[r2SCAN meta-GGA] V_O defect in the interface region of a-HfO2 on a-InGaZn4O7, distance from interface 1 into the amorphous InGaZn4O7: 6.7 Å (remark: one site in one model; one charge is only metastable; the glass itself may hold the carrier; a lower structure may be missing; the same calculation in HSE06 missed its lab check): transition level above valence band of amorphous InGaZn4O7 (+2/0) = 2.00 eV
[HSE06 hybrid DFT] O-deficient site (V_O) with added N close to the a-Al2O3/a-InGaZn4O7 interface, distance from interface 1 into the amorphous Al2O3: 1.9 Å (remark: one site in one model; a metastable level; includes a wider rearrangement of the stack; this method missed its lab check): transition level above valence band of amorphous InGaZn4O7 (+4/+3) = 1.87 eV